{"compound": "tetragonal Al₂TeS₂", "space_group": "I4₁md", "system": "(110)-oriented surface, S termination above Al, from the bulk band edges", "method": "r2SCAN+rVV10", "VBM depth below vacuum [eV]": 5.73}
{"compound": "rhombohedral Rb₃Cr(OH)₆", "space_group": "R-3c", "system": "(01-12)-oriented surface, a half layer of Rb termination above H, from the bulk band edges", "method": "hybrid DFT (HSE06)", "VBM depth below vacuum [eV]": 4.22}
{"compound": "orthorhombic ordered Hg₀.₅Zn₀.₅Te", "space_group": "Pmc2₁", "system": "(100)-oriented surface, ZnTe termination above HgTe, from the bulk band edges", "method": "hybrid DFT (HSE06)", "VBM depth below vacuum [eV]": 5.33}
{"compound": "orthorhombic RbCuO₂ (rubidium copper oxide)", "space_group": "Cmcm", "system": "(110)-oriented surface, Rb termination above 2 O, from the bulk band edges", "method": "DFT (r2SCAN)", "VBM depth below vacuum [eV]": 3.60}
{"compound": "tetragonal scheelite LuNbO₄", "system": "(112)-oriented surface, O termination above 2 O, from the bulk band edges", "method": "DFT (r2SCAN)", "VBM depth below vacuum [eV]": 7.82}
{"compound": "alpha-cristobalite SiO₂", "space_group": "P4₁2₁2", "system": "(101)-oriented surface, O termination above SiO, from the bulk band edges", "observed": "SiO2 (amorphous): ionisation energy = 9.4 eV", "method": "DFT (r2SCAN)", "VBM depth below vacuum [eV]": 7.74}
{"compound": "monoclinic K₃HSe₂O₈", "space_group": "C2/c", "system": "(001)-oriented surface, a half layer of K termination above K and 2 O, from the bulk band edges", "method": "DFT (r2SCAN)", "VBM depth below vacuum [eV]": 6.02}
{"compound": "tetragonal VO(PO₄)", "space_group": "P4/n", "system": "(001)-oriented surface, O termination above V, from the bulk band edges", "method": "hybrid DFT (HSE06)", "VBM depth below vacuum [eV]": 9.66}
{"compound": "hexagonal Rb₃W₂Cl₉ (rubidium tungsten chloride)", "space_group": "P6₃/mmc", "system": "(0001)-oriented surface, Rb termination above 3 Cl, from the bulk band edges", "method": "r2SCAN+U+rVV10", "VBM depth below vacuum [eV]": 5.85}
{"compound": "triclinic C₃₀H₂₈CuN₈O₆S₂", "space_group": "P-1", "system": "(010)-oriented surface, 2 H termination above 2 C, from the bulk band edges", "method": "hybrid DFT (HSE06)", "VBM depth below vacuum [eV]": 6.50}
{"compound": "monoclinic C₁₂H₈Ca₂O₆", "space_group": "P2₁/c", "system": "(001)-oriented surface, H₂O (out of C₂H₂O) termination above CaC₂H, C, 2 C (out of C₂H₂O) and CO₂, from the bulk band edges", "method": "r2SCAN+rVV10", "VBM depth below vacuum [eV]": 5.81}
{"compound": "tetragonal Ca₂MnO₄ (calcium manganese oxide)", "space_group": "I4/mmm", "system": "(110)-oriented surface, a half layer of O termination above Ca₂MnO₂, from the bulk band edges", "method": "hybrid DFT (HSE06)", "VBM depth below vacuum [eV]": 7.00}
{"compound": "monoclinic Ca₂Mn₃O₈ (calcium manganese oxide)", "space_group": "C2/m", "system": "(31-1)-oriented surface, 2 O termination above Mn, from the bulk band edges", "method": "r2SCAN+U", "VBM depth below vacuum [eV]": 6.43}
{"compound": "BaLaCuS3", "space_group": "Pnma", "system": "(101) surface, ending in S over S, from the bulk band edges", "method": "DFT (r2SCAN)", "VBM depth below vacuum [eV]": 5.37}
{"compound": "tetragonal Ti₂Ni₂GaSb (titanium nickel gallium antimonide)", "space_group": "I-42d", "system": "(001)-oriented surface, a half layer of Ni termination above Ti, from the bulk band edges", "method": "DFT (r2SCAN)", "VBM depth below vacuum [eV]": 4.49}
{"compound": "tetragonal TiSn₂O₆ (titanium tin oxide)", "space_group": "P4₂/mnm", "system": "(101)-oriented surface, O termination above Ti, from the bulk band edges", "method": "hybrid DFT (HSE06)", "VBM depth below vacuum [eV]": 8.61}
{"compound": "cubic Ag₃Sn₂Ge₃P₆", "space_group": "I-43m", "system": "(211)-oriented surface, Ag termination above Ge₂P₂, from the bulk band edges", "method": "DFT (r2SCAN)", "VBM depth below vacuum [eV]": 4.45}
{"compound": "rhombohedral BaAg₆F₁₂ (barium silver fluoride)", "space_group": "R-3m", "system": "(10-11)-oriented surface, Ag (out of AgF₂) termination above 2 F (out of AgF₂) and 2 F, from the bulk band edges", "method": "DFT (r2SCAN)", "VBM depth below vacuum [eV]": 7.05}
{"compound": "hexagonal La₃AgGeS₇", "space_group": "P6₃", "system": "(11-20)-oriented surface, a half layer of Ag₂Ge₂S₂ termination above S, from the bulk band edges", "method": "DFT (r2SCAN)", "VBM depth below vacuum [eV]": 5.79}
{"compound": "triclinic SrGe₂O₅", "space_group": "P-1", "system": "(110)-oriented surface, 2 O termination above O, from the bulk band edges", "method": "DFT (r2SCAN)", "VBM depth below vacuum [eV]": 6.92}
{"compound": "BaFeN2", "space_group": "Cmce", "system": "(010) surface, ending in Fe over 2 N, from the bulk band edges", "method": "hybrid DFT (HSE06)", "VBM depth below vacuum [eV]": 4.34}
{"compound": "monoclinic Cs₂KMn₃F₁₂ (cesium potassium manganese fluoride)", "space_group": "C2/c", "system": "(111)-oriented surface, F (out of CsF₂) termination above F (out of CsF₂) and 2 F, from the bulk band edges", "method": "r2SCAN+U", "VBM depth below vacuum [eV]": 6.60}
{"compound": "orthorhombic TlTaS₃ (thallium tantalum sulfide)", "space_group": "Pnma", "system": "(101)-oriented surface, S termination above Tl, from the bulk band edges", "method": "DFT (r2SCAN)", "VBM depth below vacuum [eV]": 5.77}
{"compound": "La3Gd5O12", "space_group": "I212121", "system": "(101) surface, ending in LaO2 over Gd2O2, from the bulk band edges", "method": "hybrid DFT (HSE06)", "VBM depth below vacuum [eV]": 5.25}